SnGeSe2, atomically thin sheet
functional: PBE
remark: doubtful
IP: 5.07 eV

Au4O3S3 in C2, (100) surface, 8.6 Å film
functional: LDA
IP: 6.16 eV

In5P4Sb(11-20) in R3m, rhombohedral, film thickness 6.4 Å
functional: PBEsol
IP: 5.08 eV

scheelite-type CaZnF4(001), film thickness 8.4 Å
functional: LDA
IP: 8.68 eV

HfZrTiSnS8, sheet
functional: HSEsol
IP: 6.91 eV

rock-salt ZnO in Fm-3m, (001) surface, 12.8 Å film
functional: PBE
IP: 5.11 eV
measured: ZnO (P63mc): ionisation energy 7.82 eV (photothreshold)

Ga3AlN4(010) in Cm, monoclinic, film thickness 6.4 Å
functional: r2SCAN
IP: 6.15 eV

wurtzite AlP in P63mc, (11-20) surface, 9.7 Å film
functional: WC
IP: 5.86 eV